{"compound": "amorphous SiO2 with 4.1 OH per nm²", "system": "band of the Si-O stretch of OH bonded to Si (mixed with the bend of OH bonded to Si; motion of the slab's own bonds; the higher in wavenumber of 2 such; one mode per cell) at the reacting site after the step O-H* + SiMe3(OMe) → O-SiMe2(OMe)* + CH4, 1.5 nm² cell", "method": "DFT-PBEsol", "remark": "not checked against measurements; one small patch, and a learned potential made the glass; the product may have lower forms", "surface-normal component of the infrared intensity per cell [km/mol]": 89}